First-principles data

When a neutral Ta-on-Zn antisite in TaIrRhZn [I-4m2] (32-atom cell, from the pure elements) is calculated with r2SCAN+SOC (remark: doubtful: it includes the strain energy of another functional's geometry), the formation energy is 0.90 eV.
We ran HSE06 on a neutral Mg-on-Se antisite (next to 1 Mg and 3 Zn) in Mg3Zn3S4Se2 [Cm] (36-atom cell, from the pure elements) and found that its formation energy is 4.78 eV.
When neutral antisite thallium on the potassium sublattice in K2TlCl3 [#71] (30 atoms per supercell, pure elements as reference) is calculated with r²SCAN, the formation energy is 2.13 eV.
We ran r²SCAN on a neutral gallium vacancy (site 1 of 2) in SrPd2Ga [#166] (48 atoms per supercell, pure elements as reference) and found that its formation energy is 2.11 eV.
We ran GGA-PBEsol on a neutral chromium vacancy in chromium gallium carbide [#166] (28 atoms per supercell, pure elements as reference) and found that its formation energy is 1.70 eV.
When a neutral rhodium vacancy (next to 12 Rh) in Rh3Cu [#187] (Cu-rich case, periodic cell with 36 atoms) is calculated with GGA-PBEsol, the formation energy is 1.81 eV.
When neutral nitrogen in an interstitial position in CsTe2O6 [#227] (36 atoms per supercell, pure elements as reference) is calculated with r²SCAN (remark: doubtful), the formation energy is 2.93 eV.
We ran MACE-MPA-0 (machine-learned potential) on a neutral nickel vacancy in Ca2RhNiGe2 [#115] (24 atoms per supercell, pure elements as reference) and found that its formation energy is 1.13 eV.
We ran PET-OMat-S (machine-learned potential) on neutral antisite selenium on the sulfur sublattice (site 1 of 2) in Ge5S2Se2Te [#160] (40 atoms per supercell, pure elements as reference) and found that its formation energy is -0.04 eV.
We ran r²SCAN on a neutral titanium vacancy (site 3 of 3) in TiWCN [#143] (36 atoms per supercell, pure elements as reference) and found that its formation energy is 7.03 eV.
We ran LDA on a neutral oxygen vacancy (site 3 of 4) in monazite-type lead selenate (24 atoms per supercell, pure elements as reference) (remark: doubtful: it includes the strain energy of another functional's geometry) and found that its formation energy is 1.20 eV.
We ran r2SCAN+rVV10 on a neutral tellurium vacancy (site 1 of 2) in Mo2SSeTe2 [#6] (36 atoms per supercell, pure elements as reference) and found that its formation energy is 2.54 eV.
We ran r²SCAN on a neutral Ir-on-Zn antisite in Mg2Ir5ZnB2 [P4/mbm] (40-atom cell, from the pure elements) (remark: doubtful) and found that its formation energy is 1.61 eV.
When neutral antisite gallium on the phosphorus sublattice (site 7 of 7) in Ga6Al2P7Sb [#1] (32 atoms per supercell, pure elements as reference) is calculated with LDA (remark: doubtful: it includes the strain energy of another functional's geometry), the formation energy is 2.25 eV.
We ran SevenNet-l3i5 (machine-learned potential) on a neutral germanium vacancy (next to 4 Si) in Ge3Si4C3 [#8] (30 atoms per supercell, pure elements as reference) and found that its formation energy is -0.08 eV.
We ran GGA-PBEsol on a neutral silicon vacancy (10-fold site) in Y5Si3 [#140] (Y-rich case, periodic cell with 32 atoms) (remark: doubtful: it relaxed to a cell whose proportions differ from the given one's by over 8%) and found that its formation energy is 1.41 eV.
We ran LDA on a neutral nitrogen vacancy in antiperovskite Ca3TlN (40 atoms per supercell, pure elements as reference) (remark: doubtful: it includes the strain energy of another functional's geometry) and found that its formation energy is 1.74 eV.
We ran PET-OMAD-S (machine-learned potential) on a neutral carbon vacancy in ZrTa2AlC2 [#194] (48 atoms per supercell, pure elements as reference) and found that its formation energy is 2.11 eV.
We ran GGA-PBEsol on a neutral Hg-on-Te antisite (next to 1 Cd, 1 Hg and 2 Zn) in Cd2HgZnTe4 [Pm] (32-atom cell, from the pure elements) and found that its formation energy is 2.05 eV.
When neutral oxygen in an interstitial position in CaSb2F12 [#5] (45 atoms per supercell, pure elements as reference) is calculated with LDA (remark: doubtful: it includes the strain energy of another functional's geometry), the formation energy is 1.96 eV.
When a neutral germanium vacancy (site 11 of 15) in Ge15C [#1] (C-rich case, periodic cell with 32 atoms) is calculated with GGA-PBEsol (remark: doubtful: a label or description may not fit the structure that was computed), the formation energy is 1.94 eV.
When a neutral Al vacancy in Pt8PdAl2 [P-1] (33-atom cell, from the pure elements) is calculated with r2SCAN+rVV10, the formation energy is 3.45 eV.
When a neutral silicon vacancy in Ti3Ta3C4Si2 [#164] (48 atoms per supercell, pure elements as reference) is calculated with HSE06 (remark: doubtful: it includes the strain energy of another functional's geometry), the formation energy is 1.94 eV.
We ran GGA-PBEsol on a neutral O vacancy in K2ScRuO6 [Fm-3m] (40-atom cell, from the pure elements) (remark: doubtful) and found that its formation energy is 1.71 eV.